Simulation summary

Ru4Al3Ge (P4/mmm, No. 123)
functional: DFT-PBEsol
C33: 360.9 GPa
C44: 93.85 GPa
ν_H: 0.302
isotropic aggregate V_P: 6.425 km s⁻¹
polycrystalline shear wave velocity: 3.424 km s⁻¹
elastic-constant Debye temperature T_D: 481.5 K

L12 ZnPt3 (Pm-3m, No. 221), using the CoPt3 cell parameters
functional: DFT-r2SCAN
average nearest-neighbor distance: 2.737 Å
⟨d⟩ from the Zn site to its 12 NNs: 2.737 Å